Simulation summary

According to GW (G₀W₀@r2SCAN), As<sub>2</sub>Te<sub>3</sub>O<sub>11</sub> [P-1] has a calculated bandgap of 5.43 eV.
According to HSE06, La<sub>2</sub>OSe<sub>2</sub> [P2<sub>1</sub>/c] has a calculated bandgap of 2.97 eV.